First-principles data

Task: estimate the r²SCAN result for Ba2Cu3VS6 (C2/c, No. 15).
Answer: electric field gradient (EFG) Vzz at barium nuclei -8.00 ×10²¹ V/m², asymmetry parameter of the electric field gradient at Ba 0.27, magnitude of e²qQ/h at the Ba site 45.6 MHz, frequency of the uppermost Ba NQR line 23.1 MHz, electric field gradient (EFG) Vzz at vanadium nuclei -1.93 ×10²¹ V/m² and asymmetry parameter of the electric field gradient at V 0.18

Q: What does r²SCAN give for Cs4GeO4 (P-1)?
A: The volume is 25 Å^3/atom.

Q: What does r²SCAN give for the 119Sn Mössbauer spectrum of Ti2WSn (P4/mmm)?
A: The isomer shift at Sn nuclei (CaSnO3 or SnO2 standard) is 1.61 mm/s, the Mössbauer quadrupole splitting of tin is 0.52 mm/s, the electric field gradient (EFG) Vzz at tin nuclei is -6.33 ×10²¹ V/m² and the asymmetry parameter of the electric field gradient at Sn is 0.00.

Task: estimate the r²SCAN result for Ba2CaGa2 (R-3m, No. 166).
Answer: electric field gradient (EFG) Vzz at barium nuclei -0.19 ×10²¹ V/m², asymmetry parameter of the electric field gradient at Ba 0.00, magnitude of e²qQ/h at the Ba site 1.06 MHz, frequency of the uppermost Ba NQR line 0.529 MHz, electric field gradient (EFG) Vzz at calcium nuclei 0.40 ×10²¹ V/m² and asymmetry parameter of the electric field gradient at Ca 0.00

Task: estimate the GW (G0W0 from r2SCAN) result for Ga3BN4 (Cm, No. 8).
Answer: theoretical electronic band gap 4.0 eV

Q: What does r²SCAN give for LaYIrGa (Amm2, No. 38)?
A: The ε′(633 nm) is -1.3 and the imaginary part of the dielectric function at 633 nm is 17.

Task: estimate the r2SCAN+rVV10 shifted to the HSE06 gap result for FrDyCdSe3 (Cmcm, No. 63).
Answer: refractive index extrapolated to infinite wavelength 2.33, high-frequency dielectric constant ε∞ 5.42, refractive index at 589 nm 2.47, static electronic birefringence 0.119, birefringence value (Δn) at λ = 589 nm 0.156 and Vd 11

Task: estimate the r²SCAN result for LaInO3 (lanthanum indium oxide) (P6_3cm, No. 185).
Answer: electron effective mass for density of states calculations 0.43 m_e, conduction-band effective DOS at 300 K 7e+18 cm^-3, CB1–CB2 separation 0.65 eV, effective hole mass 4.6 m_e, density-of-states mass md* for holes 15 m_e and effective density of states in the valence band at 300 K 1.4e+21 cm^-3